First-principles data

Task: estimate the DFT (LDA) result for P₂TaNbO₈ (space group I4̄m2, No. 119).
Answer: formation energy -2.30 eV per atom